Computed values

SrRh2Si [Pmmn]
functional: r²SCAN
C_abs/V of a small sphere in water (400–700 nm): 19 μm²/μm³
C_abs/V of a small sphere in water (700–1350 nm): 4.6 μm²/μm³